Computed values

Formula & Symmetry & Method & Result & measured \\
\hline
cubic ordered PtIn$_{0.25}$Ga$_{0.75}$Ge & #215 & r2SCAN & crystallographic density D$_x$ 10.54 g/cm3; mean NN distance 2.585 Å; cell parameter a 6.034 Å; ⟨d⟩ from the In site to its 4 NNs 2.699 Å & - \\
tetragonal ZrTa$_2$Mo & #123 & r2SCAN & crystallographic density D$_x$ 12.28 g/cm3; mean NN distance 2.830 Å; cell parameter a 3.244 Å; lattice parameter c 7.056 Å; ⟨d⟩ from the Ta site to its 13 NNs 3.018 Å & - \\
orthorhombic CaMgAgLa & #44 & PBEsol & crystallographic density D$_x$ 4.733 g/cm3; mean NN distance 3.282 Å; average nearest-neighbor distance around Mg (CN = 8) 3.285 Å; average nearest-neighbor distance around Ag (CN = 8) 3.285 Å & - \\
monoclinic Ti$_2$Bi$_5$S$_{12}$ & #12 & r2SCAN & crystallographic density D$_x$ 5.515 g/cm3; mean NN distance 2.592 Å; cell parameter a 15.44 Å; unit-cell edge length b 7.126 Å; lattice parameter c 8.679 Å; angle β between the conventional lattice vectors a and c 105.9 ° & - \\
rhombohedral SrAl$_2$SnO$_6$ & #148 & r2SCAN & crystallographic density D$_x$ 4.454 g/cm3; mean NN distance 1.969 Å; cell parameter a 5.085 Å; lattice parameter c 17.80 Å; average nearest-neighbor distance around Al (CN = 6) 1.940 Å & - \\
AlPbO3 & P-31m & r2SCAN & crystallographic density D$_x$ 6.276 g/cm3; mean NN distance 1.935 Å; cell parameter a 5.058 Å; lattice parameter c 6.739 Å; ⟨d⟩ from the Pb site to its 3 NNs 2.086 Å & - \\
NbAl3 & Pm-3m & r2SCAN & crystallographic density D$_x$ 4.615 g/cm3; mean NN distance 2.807 Å; cell parameter a 3.970 Å; ⟨d⟩ from the Nb site to its 12 NNs 2.807 Å & NbAl3 (I4/mmm): density = 4.54 g/cm³ \\
tetragonal Rb$_2$PbF$_2$Cl$_2$ & #139 & HSE06 & crystallographic density D$_x$ 4.045 g/cm3; mean NN distance 2.812 Å; cell parameter a 4.825 Å; lattice parameter c 17.18 Å; ⟨d⟩ from the Rb site to its 9 NNs 3.405 Å & - \\
tetragonal Pt$_4$ZnGe$_2$ & #123 & r2SCAN & crystallographic density D$_x$ 15.04 g/cm3; mean NN distance 2.620 Å; cell parameter a 3.964 Å; lattice parameter c 6.961 Å; ⟨d⟩ from the Pt site to its 12 NNs 2.841 Å & - \\
orthorhombic Pt$_2$PdSi & #69 & r2SCAN & crystallographic density D$_x$ 15.01 g/cm3; mean NN distance 2.489 Å; cell parameter a 7.669 Å; unit-cell edge length b 7.676 Å; lattice parameter c 7.887 Å; ⟨d⟩ from the Si site to its 12 NNs 2.755 Å & - \\
Ga5PSb4 & Cm & r2SCAN & crystallographic density D$_x$ 5.348 g/cm3; mean NN distance 2.541 Å; cell parameter a 14.04 Å; unit-cell edge length b 4.243 Å; lattice parameter c 10.38 Å; angle β between the conventional lattice vectors a and c 119.5 ° & - \\
orthorhombic MgPbGeO$_4$ & #26 & r2SCAN & crystallographic density D$_x$ 6.792 g/cm3; mean NN distance 2.059 Å; cell parameter a 3.216 Å; unit-cell edge length b 9.997 Å; lattice parameter c 5.599 Å; ⟨d⟩ from the Mg site to its 7 NNs 2.320 Å & - \\
monoclinic Cu$_2$HgCl$_2$Br$_2$ & #5 & r2SCAN & crystallographic density D$_x$ 5.123 g/cm3; mean NN distance 2.378 Å; cell parameter a 7.957 Å; unit-cell edge length b 10.73 Å; lattice parameter c 5.743 Å; angle β between the conventional lattice vectors a and c 132.4 ° & - \\
tetragonal YCu$_3$Ge & #99 & r2SCAN & crystallographic density D$_x$ 7.191 g/cm3; mean NN distance 2.518 Å; cell parameter a 4.008 Å; lattice parameter c 5.063 Å; average distance from the Cu site to its first coordination shell 2.726 Å & - \\
cubic AgBC$_4$P$_4$ & #215 & r2SCAN & crystallographic density D$_x$ 1.763 g/cm3; mean NN distance 1.644 Å; cell parameter a 6.492 Å; mean nearest-neighbour distance of P 1.545 Å & - \\
orthorhombic ordered In$_{0.2}$Ga$_{0.6}$Al$_{0.2}$N & #44 & r2SCAN & crystallographic density D$_x$ 5.858 g/cm3; mean NN distance 1.957 Å; cell parameter a 3.226 Å; unit-cell edge length b 3.226 Å; lattice parameter c 22.94 Å; ⟨d⟩ from the N site to its 4 NNs 1.982 Å & - \\